We ran r²SCAN+rVV10 on SiH4 adsorbed on bare monoclinic ZrO2(-111) (coverage 0.75 per nm², intact) (remark: at best metastable, as a reacted form is lower in r2SCAN+rVV10) and found that its shortest bond from adsorbate H to surface Zr is 2.06 angstrom, its shortest bond from adsorbate Si to surface O is 1.73 angstrom and its largest Si-H bond length change upon adsorption is 0.163 angstrom.